Simulation summary

- Hf₂ZrTiS₈, freestanding sheet: hybrid DFT (HSE06) (remark: doubtful: it includes the strain energy of another functional's geometry) alloy formation energy referenced to the corresponding Hf₃TiS₈ and Zr₃TiS₈ sheets 0.57 meV atom⁻¹